Computed values

1. methylated a-SiO2 (SiOCH model) with 2.8 Si-CH3 and 1.4 OH per nm², reaction Ru(acac)2(CO)2 → Ru(acac)2(CO)* + CO (Ru(acac)2(CO)2 = bis(acetylacetonato)dicarbonylruthenium), 1.45 nm² cell, gas at 10 Pa: transition-state theory on rev-vdW-DF2//r2SCAN+rVV10 (remark: this method missed its lab check on sticking probabilities; one patch of a glass that a learned potential made; the slab may have a lower form; with estimated vibrations) log10 of the surface reaction rate constant relative to the adsorbed state, k in s⁻¹, T = 250 °C -5.0